Calculated properties

| compound | space group | method | result |
|---|---|---|---|
| triclinic FeS3TiTl | P-1, no. 2 | r2SCAN shifted to the HSE06 gap | static refractive index n(0) 3.32; electronic contribution to the dielectric constant 11.0; RI at 589 nm 3.26; birefringence Δn at long wavelengths 0.856; birefringence at 589 nm 0.386; direct-transition absorption onset at α = 1 × 10⁴ cm⁻¹ 1.13 eV |
| PrTbH2Cl4 | P-6m2 | r2SCAN+rVV10 shifted to the HSE06 gap | static refractive index n(0) 1.96; electronic contribution to the dielectric constant 3.84; RI at 589 nm 2.00; birefringence Δn at long wavelengths 0.138; birefringence at 589 nm 0.156; Abbe number 31 |
| hexagonal ClPoSb | P63mc, no. 186 | r2SCAN+rVV10 shifted to the HSE06 gap | static refractive index n(0) 3.44; electronic contribution to the dielectric constant 11.8; RI at 589 nm 4.50; birefringence Δn at long wavelengths 0.300; birefringence at 589 nm 1.144; direct-transition absorption onset at α = 1 × 10⁴ cm⁻¹ 1.46 eV |
| KBiMnBr6 | P-31c | r2SCAN+U+rVV10 shifted to the HSE06 gap | static refractive index n(0) 1.98; electronic contribution to the dielectric constant 3.92; RI at 589 nm 2.06; birefringence Δn at long wavelengths 0.055; birefringence at 589 nm 0.067; Abbe number 17 |
| orthorhombic HO2Rh | Pmn21, no. 31 | r2SCAN shifted to the HSE06 gap | static refractive index n(0) 2.65; electronic contribution to the dielectric constant 7.03; RI at 589 nm 2.85; birefringence Δn at long wavelengths 0.120; birefringence at 589 nm 0.172; Abbe number 9.8 |
| orthorhombic BeSe2Zn | Pmn21, no. 31 | r2SCAN shifted to the HSE06 gap | static refractive index n(0) 2.41; electronic contribution to the dielectric constant 5.79; RI at 589 nm 2.51; birefringence Δn at long wavelengths 0.037; birefringence at 589 nm 0.042; Abbe number 18 |
| monoclinic K4O4Th | C2/m, no. 12 | r2SCAN shifted to the HSE06 gap | static refractive index n(0) 1.73; electronic contribution to the dielectric constant 2.98; RI at 589 nm 1.78; birefringence Δn at long wavelengths 0.047; birefringence at 589 nm 0.063; direct-transition absorption onset at α = 1 × 10⁴ cm⁻¹ 2.79 eV |
| LiMnGe2O6 | C2/c | r2SCAN+U shifted to the HSE06 gap | static refractive index n(0) 1.84; electronic contribution to the dielectric constant 3.40; RI at 589 nm 1.88; birefringence Δn at long wavelengths 0.142; birefringence at 589 nm 0.163; Abbe number 29 |
| trigonal CdO6TeTi | P-31c, no. 163 | r2SCAN shifted to the HSE06 gap | static refractive index n(0) 2.04; electronic contribution to the dielectric constant 4.17; RI at 589 nm 2.10; birefringence Δn at long wavelengths 0.135; birefringence at 589 nm 0.148; Abbe number 27 |
| monoclinic Bi3HfNbO9 | P21, no. 4 | r2SCAN shifted to the HSE06 gap with spin–orbit coupling | static refractive index n(0) 2.33; electronic contribution to the dielectric constant 5.42; RI at 589 nm 2.42; birefringence Δn at long wavelengths 0.053; birefringence at 589 nm 0.061; Abbe number 21 |
| rhombohedral BBe2IO3 | R-3c, no. 167 | r2SCAN shifted to the HSE06 gap | static refractive index n(0) 1.78; electronic contribution to the dielectric constant 3.15; RI at 589 nm 1.81; birefringence Δn at long wavelengths 0.140; birefringence at 589 nm 0.154; Abbe number 36 |
| rhombohedral AlCrO6V2 | R3, no. 146 | r2SCAN+U shifted to the HSE06 gap | static refractive index n(0) 2.17; electronic contribution to the dielectric constant 4.72; RI at 589 nm 2.28; birefringence Δn at long wavelengths 0.028; birefringence at 589 nm 0.038; direct-transition absorption onset at α = 1 × 10⁴ cm⁻¹ 2.65 eV |